Calculated properties

According to AM05, PbSi3C3Sn (space group Pm) (+2% biaxial strain in the (001) plane) has a volume of 16 Å³ per atom.
According to HSE, Mg5Ni (space group P4/mmm) has a bulk modulus of 46 GPa.